Simulation summary

Q: What does transition-state theory on r²SCAN+rVV10 give for one Ne atom in amorphous Al3O3N (at one cell's bottleneck, in a ring of 5 Al, 1 N and 4 O atoms, centred 1.8 Å from the nearest atom of the undisturbed glass, closest contact Ne to O 2.22 Å) (remark: not checked against measurements; a learned potential made the glass; bonds of the glass change; uncertain by an order of magnitude or more; a real film may be far more permeable)?
A: The log10 of the permeability in mol/(m s Pa) (that cell's, dilute gas, 25 °C) is -50.9, the log10 of the permeability in mol/(m s Pa) (that cell's, dilute gas, 200 °C) is -37.3 and the log10 of the permeability in mol/(m s Pa) (that cell's, dilute gas, 400 °C) is -30.4.

Task: estimate the PBE0-D3(BJ)//ωB97X-D3(BJ) result for the gas-phase protolysis Ga(CH3O)2(CH3) + CH3OH → Ga(CH3O)3 + CH4.
Answer: reaction enthalpy at 298 K -45.7 kJ/mol

Task: estimate the RPBE on r²SCAN geometries result for Os diffusing by the vacancy mechanism in AlSc (space group Pm$\bar{3}$m) (begun from Os on an Sc site and an Sc vacancy, lowest pair configuration with Os relocated to an Al site) (remark: the same calculation in r2SCAN missed its lab check).
Answer: activation energy of diffusion at a fixed vacancy concentration 1.04 eV

Task: estimate the HSE06 on r²SCAN geometries result for a Zn atom (bonded to 4 O; 3.01 Å from the defect) at an O vacancy holding one H (charge +1; as H on metal; the missing O was bonded to 2 Ga and 1 Zn; nearest metals Ga at 1.9 Å, Ga at 2.0 Å, Zn at 2.6 Å, Zn at 3.0 Å and Zn at 3.4 Å) in a-GaZnO (Ga:Zn = 1:5) (remark: such values missed their lab check; a learned potential made the glass; the sign means little, as η is near 1).
Answer: quadrupole coupling C_Q of ⁶⁷Zn -9.6 MHz

Task: estimate the r2SCAN result for the complex formed by a Si-on-N antisite and Al on the Si site in beta-Si$_{3}$N$_{4}$ (3-fold Si-coordinated N site, mean distance 1.73 Å, total magnetic moment 0 μB for q = +2 and 1 μB for q = +1) (remark: it has rearranged away from the named sites; one charge is never the lowest (negative U); such values missed their lab check).
Answer: relaxation energy (charge +2, from the geometry of charge +1) 1.54 eV, Huang Rhys factor (charge +2, from the geometry of charge +1) 37, effective phonon energy (charge +2, along the +2/+1 configuration coordinate) 38 meV, relaxation energy (charge +1, from the geometry of charge +2) 1.50 eV, Huang Rhys factor (charge +1, from the geometry of charge +2) 48 and effective phonon energy (charge +1, along the +2/+1 configuration coordinate) 28 meV

Q: What does PBEsol ΔSCF on HSE06 geometries give for a Si atom (bonded to 3 Si at 2.32 to 2.36 Å and 1 Ge at 2.40 Å; 3.9 Å from the defect's centre; 6.3 Å into the Si0.75Ge0.25 from the interface) at a Ge vacancy (charge 0; 6.3 Å into the Si0.75Ge0.25 from the interface) in a stack of SiO$_{2}$/strained-Si$_{0.75}$Ge$_{0.25}$(001) (in-plane lattice constant of Si) (remark: atoms' shifts narrowly missed their lab check; one small model of the interface; the alloy is an ordered stand-in; the frozen core made Si's shifts 12% too large in test molecules)?
A: The core-level Si 2p binding-energy shift (relative to the same atom without the defect) is -0.26 eV, the initial-state part of the Si 2p shift (relative to the same atom without the defect) is -0.19 eV and the final-state (screening) part of the Si 2p shift (relative to the same atom without the defect) is -0.07 eV.

Task: estimate the r2SCAN result for an O atom (bonded to 3 In and 1 Zn at 1.95 to 2.29 Å) in amorphous multicomponent oxide with In, Ga and Zn cations in a mole ratio of 10:1:1 (quenched, defect-free, sample ID 6) (remark: such values missed their lab check; a learned potential made the glass).
Answer: quadrupole coupling C_Q of ¹⁷O -1.32 MHz and field-gradient asymmetry η 0.46

Task: estimate the r²SCAN + T-matrix and Boltzmann transport result for W on the In site in GaInZnO$_{4}$ (space group R3m) (ordered model, q = +2, S = 1/2, without phonon-carrier scattering, n$_{def}$ = 1×10²⁰ cm⁻³, T = 300 K, within the RTA) (remark: this method missed its lab check on dopants that give free carriers; the defect's scattering is probably a little low; leaves out scattering by the defect's spin or reorientation; the change in the bonds probably reaches beyond the atoms calculated; the real, disordered material conducts heat much less well).
Answer: phonon frequency (below which 50% of the heat is carried) 1.3 THz and phonon mean free path (below which 50% of the heat is carried) 210 nm

Q: What does r2SCAN give for Al$_{3}$Nb (space group I4/mmm) (tI8 D0₂₂, shear loading on (001) toward [010], all other stresses relaxed) (remark: past the first instability in r2SCAN)?
A: The lowest phonon frequency (over a small supercell's wavevectors without the translations, negative if imaginary, at 24.5% shear strain) is -0.70 THz and the lowest phonon frequency (over a small supercell's wavevectors without the translations, negative if imaginary, at 28% shear strain) is -2.01 THz.

Task: estimate the rev-vdW-DF2 result for an ordered monolayer of the thiol C18H38S (R-SH → RS* + H*, R = octadecyl, H* on a surface anion) on clean α-Al$_{2}$O$_{3}$(0001) surface (remark: not checked against measurements; a small difference, which magnifies errors).
Answer: reaction energy per added molecule (on going from 2.56 to 3.41 per nm², negative if favourable) -3.0 eV and reaction energy per added molecule (on going from 3.41 to 5.11 per nm², negative if favourable) -2.6 eV

Q: What does PBEsol on r²SCAN geometries give for an interstitial Ni in PSG, P/Si = 0.125 (cell average, taking the minimum-energy configuration from each cell) (remark: not checked against measurements; the glass is a bond-switching model)?
A: The transition level above valence band (+2/+1) is 0.79 eV.

Task: estimate the PBEsol on HSE06 geometries result for Ta on the Hf site in ZrHfO$_{4}$ (space group Pc) (polar orthorhombic phase, Hf and Zr in alternate (001) planes, charge -2, spin 1/2, about C1 symmetry, nucleus: Zr with 7 O at 2.04 to 2.25 Å, 3.4 Å from the atom with the most spin) (remark: not checked against measurements; this charge is never the stable one).
Answer: quadrupole coupling eQVzz/h of ⁹¹Zr 24.9 MHz

Q: What does r²SCAN+rVV10//rev-vdW-DF2 give for HCOOH(ads) → COOH(ads) + H(ads) on Ru(0001) with 0.6 nm⁻² of preadsorbed para-cymene (1.59 nm² cell, cymene: p-cymene) (remark: the same calculation in rev-vdW-DF2 missed its lab check on clean surfaces' barriers; the clean surface's cell may differ in width)?
A: The energy of the transition state less that on the clean surface, both relative to the gas is 0.12 eV.

Q: What does RPBE//rev-vdW-DF2 give for CH$_{3}$CH$_{2}$OH* dissociation into CH$_{3}$CHOH* + H* on the Ir(111) surface at an acac coverage of 3.1 nm⁻² (1.61 nm² cell, acac: acetylacetonate) (remark: the layer has a lower arrangement that the search missed; the search may have missed a lower arrangement of the layer; the clean surface's cell may differ in width)?
A: The energy of the transition state less that on the clean surface, both relative to the gas is 1.45 eV.

Task: estimate the r²SCAN molecular dynamics result for one impact of a neutral 50 eV Ar atom on hydroxylated monoclinic HfO2(001), with 7.6 bridging OH per nm², after adding 7.6 HF per nm² (incident along the normal, aimed at a point 0.1 Å from the highest Hf atom, on a line that passes 0.70 Å from F at the top and 1.99 Å from H at the top, slab at 0 K) (remark: one trajectory, not a mean).
Answer: greatest depth of the Ar (below the host's highest atom, negative above it) 0.25 Å, closest approach of the projectile to any F atom 1.42 Å, closest approach of the projectile to any H atom 1.89 Å, closest approach of the projectile to any Hf atom 1.79 Å and closest approach of the projectile to any O atom 1.83 Å

Q: What does r²SCAN+rVV10 give for the band of the Sn-Cl stretch of Cl bonded to Sn (one mode per cell) at the reacting site after the step HfCl4 → HfCl3* + Cl* on bare rutile SnO$_{2}$(110) (A$_{cell}$ = 1.3 nm²) (remark: not checked against measurements; the product may have lower forms; less sure, as it couples to atoms that were held)?
A: The infrared intensity (per cell, field normal to the surface) is 21 km/mol.

Q: What does RPBE//rev-vdW-DF2 give for the elementary step CH$_{3}$CH(CH$_{3}$)OH* → CH$_{3}$CH(CH$_{3}$)O* + H* on EtCp-covered Mo(110) (2.3 EtCp nm⁻²) (lateral cell area: 1.75 nm²) (remark: the reactant is unbound in this method, so this means little)?
A: The activation barrier from the adsorbed reactant is 0.58 eV.

Q: What does r2SCAN give for missing N atom near the interface of a Si$_{3}$N$_{4}$ film on Si(111) (distance to interface 1 = 3.2 Å, in a-Si$_{3}$N$_{4}$, Si coordination number 3) (remark: one site in one model; the same calculation in HSE06 missed its lab check)?
A: The transition level above valence band of Si (+1/0) is 0.05 eV and the transition level above valence band of Si (0/-1) is 0.67 eV.

Q: What does r2SCAN give for Cu on Ga's site in zinc-blende GaP (space group F-43m) (net spin 2 μB at charge 0 and 1 μB at charge -1) (remark: such values missed their lab check)?
A: The emission width at 0 K (electron capture at charge 0) is 0.11 eV and the emission width at 0 K (hole capture at charge -1) is 0.10 eV.

Q: What does DD-r²SCAN give for Pt on the Zr site in monoclinic ZrO$_{2}$ (total magnetic moment 1 μB for q = -1 and 0 μB for q = -2, metastable configuration at q = -1) (remark: one charge is never the lowest (negative U); such values missed their lab check)?
A: The vertical emission energy if radiative (electron capture at charge -1) is 2.25 eV and the vertical photoionization energy (electron release from charge -2) is 4.38 eV.

Task: estimate the r2SCAN result for monolayer NbOClBr in the NbOI$_{2}$ structure with alternating Cl and Br bridges and metal–metal dimers across the Cl bridges (fixed-lattice uniform reversal) (remark: not checked against measurements).
Answer: switching barrier 27.95 meV per 8-atom cell

Task: estimate the r²SCAN+rVV10 on r²SCAN geometries result for an excess Zr atom in non-crystalline InGaZnO$_{4}$ (electron chemical potential at midgap) (remark: not checked against measurements; a learned potential made the glass; the cell was lower at charge +3, which isn't counted).
Answer: most stable charge state 4 e

Q: What does G0W0@ωB97X-D3(BJ)//ωB97X-D3(BJ) give for gaseous SnCl2(NCMe) (name: (acetonitrile)dichlorotin) (remark: not checked against measurements)?
A: The binding energy of occupied level 8 (counted from the highest, with levels of like energy grouped) is 14.4 eV, the binding energy of occupied level 9 (counted from the highest, with levels of like energy grouped) is 15.9 eV, the binding energy of occupied level 10 (counted from the highest, with levels of like energy grouped) is 16.7 eV, the binding energy of occupied level 11 (counted from the highest, with levels of like energy grouped) is 18.0 eV, the binding energy of occupied level 12 (counted from the highest, with levels of like energy grouped) is 23.7 eV and the binding energy of occupied level 13 (counted from the highest, with levels of like energy grouped) is 24.2 eV.

Task: estimate the r2SCAN result for an O atom (bonded to 3 Ga at 1.85 to 2.21 Å) in non-crystalline Ga$_{2}$O$_{3}$ (quenched, defect-free, sample ID 5) (remark: such values missed their lab check; a learned potential made the glass).
Answer: quadrupole coupling C_Q of ¹⁷O 6.79 MHz and field-gradient asymmetry η 0.09

Q: What does G0W0 from r²SCAN + r²SCAN+rVV10 relaxation energies give for As on the Al site in AlGaSb$_{2}$ (space group P$\bar{4}$m2) (chemically ordered alloy) (remark: a charge may not be stable; spin-orbit coupling matters here, and is left out; not converged with the cell's size; not checked against measurements)?
A: The transition level above valence band (+2/+1) is 0.26 eV.

Task: estimate the PBEsol on r²SCAN geometries result for vanadium hopping between interstitial positions in Ni$_{3}$Si (space group Pm$\bar{3}$m).
Answer: magnetic moment of V (in the lowest state) 0 μB

Q: What does ωB97X-D3(BJ) give for the transition state of the gas-phase ligand exchange Ta(N(CH3)2)5 + SiH2Cl2 → Ta(N(CH3)2)4Cl + SiH2ClN(CH3)2 (singlet path, step 1 of 2)?
A: The Ta-N distance (bond that the reaction breaks) is 2.13 Å, the Ta-N Mayer bond order (bond that the reaction breaks) is 0.76, the Si-Cl distance (bond that the reaction breaks) is 2.06 Å, the Si-Cl Mayer bond order (bond that the reaction breaks) is 1.03, the Ta-Cl distance (bond that the reaction forms) is 3.07 Å and the Ta-Cl Mayer bond order (bond that the reaction forms) is 0.23.

Task: estimate the r²SCAN-D4//ωB97X-D3(BJ) result for the product complex of the gas-phase ligand exchange Ni(dmap)2 + Si2H6 → NiH(dmap) + CH3N(CH3)CH2CH(CH3)OSiH2SiH3 (singlet; dmap: 1-dimethylamino-2-propoxide) (remark: not checked against measurements).
Answer: enthalpy at 298 K relative to the separated reactants -16.2 kJ/mol

Q: What does r2SCAN give for an O atom (bonded to 1 In and 2 Ga; 2.81 Å from the defect) at interstitial H (charge -1; as a hydroxyl; nearest metals In at 2.5 Å, In at 2.5 Å, Ga at 2.5 Å, Ga at 2.6 Å and In at 2.6 Å) in a-InGaO (In:Ga = 1:2) (remark: not checked against measurements; a learned potential made the glass; metals trap two of the electrons, and in HSE06 such forms are almost never as stable as charge +1; without the cell's charged background, about 0.2 eV higher per unit of positive charge; with the core hole its sign may differ)?
A: The initial-state O 1s binding-energy shift (relative to its element's mean in the defect-free film) is -0.04 eV and the initial-state O 1s binding-energy shift (relative to the same atom without the defect) is -0.10 eV.

Q: What does HSE06 give for the complex formed by Si on the Y site and Al on the Y site in cubic Y$_{2}$O$_{3}$ (space group Ia$\bar{3}$) (charge 0, spin 1/2, on the Y site with 6 O at a mean 2.28 Å and the Y site with 6 O at a mean 2.28 Å, about C1 symmetry, nucleus: Y with 6 O at 2.22 to 2.79 Å, 3.91 Å from the atom with the most spin) (remark: hardly checked against measurements for such a metal; this charge is never the stable one; the orbital term is left out, and may be large; the isotropic part lacks core polarization)?
A: The isotropic ⁸⁹Y hyperfine coupling a is -68.3 MHz and the axial ⁸⁹Y hyperfine coupling b (A∥ = a + 2b) is -5.11 MHz.

Q: What does r²SCAN+rVV10 give for the reaction CH3(g) + H* → CH4(g) (abstraction by a radical) at a surface Sn atom next to Ge on H-covered Ge(001)-2×1 (2.56 nm² cell) (remark: not checked against measurements; an electron probably moves on adsorption; the surface has already gained unpaired spins)?
A: The adsorption energy before reaction (negative if bound) is -0.57 eV.

Q: What does r2SCAN give for an O vacancy with added NH near the interface of amorphous Al2O3 on amorphous InGaZnO4 (0.2 Å into the amorphous InGaZnO4 from interface 1) (remark: one site in one model; the passivant doesn't stay bonded at the defect; this method missed its lab check)?
A: The O-H bond length (charge state +5) is 0.970 Å, the harmonic O-H stretch wavenumber (charge state +5) is 3648 cm-1, the anharmonic O-H stretch wavenumber (charge state +5) is 3450 cm-1, the harmonic O-D stretch wavenumber (charge state +5) is 2656 cm-1 and the anharmonic O-D stretch wavenumber (charge state +5) is 2550 cm-1.